At the r²SCAN level, the Y-Cu-Ga compound Y₂Cu₃Ga (space group Fmmm, #69) shows a formation energy from the elements of -0.37 eV/atom.
According to r2SCAN+rVV10, BiSbS₃ (space group C2/m, #12) (remark: elastically unstable) has a density of 5.56 g/cc.
At the r²SCAN level, the scandium tantalum niobium oxide ScTaNbO₆ (space group P4₂nm, #102) shows a 3d-projected electron count per Sc site in the occupied bands of 1.1, a centroid of the occupied Sc 3d PDOS (E_VBM = 0) of -5.88 eV, a 5d-projected electron count per Ta site in the occupied bands of 2.3, a centroid of the occupied Ta 5d PDOS (E_VBM = 0) of -6.85 eV, a 4d-projected electron count per Nb site in the occupied bands of 2.7 and a centroid of the occupied Nb 4d PDOS (E_VBM = 0) of -5.05 eV.
At the r²SCAN level, Cu₂AsTeSe₂ (space group Cmc2₁, #36) shows a N(EF) with SOC of 0.52 per eV per atom.
At the r²SCAN level, V4Mo2Ru3 (space group P-3m1) shows a second-order elastic constant C11 of 384 GPa, a second-order elastic constant C12 of 211 GPa, a second-order elastic constant C13 of 191 GPa, a second-order elastic constant C33 of 385 GPa, a second-order elastic constant C44 of 114 GPa and a second-order elastic constant C14 of 1.1 GPa.
At the r2SCAN+U+rVV10 level, the ruthenium vanadium chloride RuVCl₆ (space group P31m, #157) shows a Ru–Cl nearest-neighbor distance of 2.35 Å and a V–Cl nearest-neighbor distance of 2.37 Å.
At the r2SCAN+rVV10 level, CsAt₂F (space group P4/mmm, #123) shows an ab-plane effective electron mass of 1.1 m_0 and a me*[001] of 0.13 m_0.
At the r2SCAN + SOC level, ordered AuBr₀.₂₅Cl₀.₇₅ (space group Cmm2, #35) shows a valence-band spin splitting of 6 meV, a valence-band spin-splitting coefficient α of 0.14 eV Å and a CB spin splitting of 0.00 meV.
At the r²SCAN level, the manganese tungsten silicide Mn₂WSi (space group P4/mmm, #123) shows a bare conduction-electron plasma energy Ep of 3.65 eV, a minimum unscreened plasma energy over polarizations of 3.04 eV, an opaque-surface solar absorptance α_sol of 43 %, a daylight transmission at 10 nm thickness of 11 %, a width of the hyperbolic frequency range of 0.00 eV and a mean interband ε″ (800–2500 nm) of 23.
According to HSE06, Sr₃Mn₂CmO₈ (space group Amm2, #38) has a calculated bandgap Eg for a single spin orientation of 4.10 eV.
According to r²SCAN, AgV4Se8 (space group C2/m) has a formation energy from the elements of -0.80 eV/atom.
According to r²SCAN, the In-Ga-Sn compound InGa₂Sn₄ (space group Cmmm, #65) has an interband ε2 at 3 eV of 7.6 and an interband ε2 at 5 eV of 2.2.
At the r²SCAN level, YRh2Pd3 (space group Cmmm) shows a Bader volume averaged over Y sites of 15.2 Å³, a Bader volume averaged over Pd sites of 17.3 Å³ and a Bader volume averaged over Rh sites of 17.9 Å³.
At the r2SCAN+U level, Ba2Cr2Ti4O13 (space group C2/m) shows a splitting between the top valence band and the next same-spin band of 0.00 eV.
At the HSE06 level, the sodium chromium hydride Na₂CrH₅ (space group Pnma, #62) shows a calculated energy gap of 4.74 eV.
According to r²SCAN, the Nd-Ni-In compound NdNi₂In (space group Pmma, #51) has a G of 37.8 GPa, a Young's modulus E of 99.5 GPa, a Poisson's coefficient ν of 0.32, a density of 8.40 g/cc, a bulk modulus of 90.2 GPa and an A^U of 2.6.
At the r²SCAN level, the lanthanum magnesium gold germanide La₂MgAu₃Ge₄ (space group P4̄m2, #115) shows a CIE 1976 lightness of 77, a redness (a*) of 0.00, a b* of 0.00 and a C*ab of 1.
At the r²SCAN level, Y5Ru4Pd (space group P4/mmm) shows an ε′(633 nm) of -3.5 and an imaginary permittivity ε″ at 633 nm of 12.
According to r²SCAN, the Zr-Pd compound ZrPd₈ (space group I4/mmm, #139) has a Bader volume averaged over Zr sites of 12.0 Å³ and a Bader volume averaged over Pd sites of 15.8 Å³.
At the r²SCAN level, the Pd-Pt-Zn compound Pd₁₅PtZn₄ (space group P4/mmm, #123) shows a formation energy from the elements of -0.26 eV/atom.
According to r²SCAN, the Sr-Mg-Zn compound Sr₃MgZn (space group Cmcm, #63) has a Mg-site Vzz of -0.01 ×10²¹ V/m², a Zn-site Vzz of 0.59 ×10²¹ V/m², an asymmetry parameter of the electric field gradient at Zn of 0.03, an absolute value of eQV_zz/h at the zinc nucleus of 1.73 MHz and a maximum zinc nuclear quadrupole resonance (NQR) frequency of 0.519 MHz.
According to r²SCAN, Ti₅GeSb₃ (space group P6₃/mcm, #193) has an average QTAIM charge of Ti of 1.12 e, an average QTAIM charge of Ge of -1.20 e and an average QTAIM charge of Sb of -1.46 e.
According to r2SCAN+rVV10, Au₂SeCl₂ (space group P1̄, #2) has a conduction-band effective mass of 0.62 m_0.
At the r²SCAN level, the Yb-Ir-Ga compound Yb₃Ir₃Ga₈ (space group Immm, #71) shows a magnetic polarization J of 0.025 T and a spin polarization of the density of states at the Fermi level of -42 %.
According to r²SCAN, Li8Pr7Ge10 (space group Cmmm) has a second-order elastic constant C11 of 103 GPa, a second-order elastic constant C12 of 24.2 GPa, a second-order elastic constant C13 of 43.6 GPa, a second-order elastic constant C22 of 146 GPa, a second-order elastic constant C23 of 27.0 GPa and a second-order elastic constant C33 of 131 GPa.
At the r²SCAN level, the Y-Rh-Ga compound Y₅Rh₄Ga (space group P4/mmm, #123) shows a Bader volume averaged over Y sites of 15.0 Å³, a Bader volume averaged over Rh sites of 25.9 Å³ and a Bader volume averaged over Ga sites of 26.6 Å³.
At the r²SCAN level, BaTeF₆ (space group C2/m, #12) shows a calculated smallest direct gap including spin–orbit coupling (SOC) of 4.38 eV.
According to r²SCAN, the Mg-Pt-Ag compound Mg₄PtAg₂ (space group R3̄m, #166) has a formation energy from the elements of -0.37 eV/atom.
At the r2SCAN+rVV10 level, C2H6Cl3O2Ta (space group P-1) shows a conduction-band effective mass of 31.00 m_0.
At the r²SCAN level, the palladium phosphide Pd₈P (space group I4/mmm, #139) shows an ε′(633 nm) of -16 and an imaginary permittivity ε″ at 633 nm of 21.
According to r2SCAN+U, CaCo₂Si₄O₁₂ (space group C2, #5) has an electron effective mass me* at 8° from c of 15 m_0, an effective mass of electrons along the crystallographic b axis of 20 m_0 and an electron effective mass m* along a direction tilted 8° from the reciprocal axis a* of 20 m_0.
According to r2SCAN+rVV10, ordered LaSb₀.₈As₀.₂ (space group I4/mmm, #139) has a La–As nearest-neighbor distance of 3.10 Å and a La–Sb nearest-neighbor distance of 3.20 Å.